| Compound | Space group | System | Theory | Computed band-gap energy [eV] |
|---|---|---|---|---|
| Fr2KI3 | P-3m1 | P3m1 order with 33% unlike pairs | DFT-HSE06 | 4.50 |
| Hf4Fe3Rh | P4/mmm | - | TASK | 0.00 |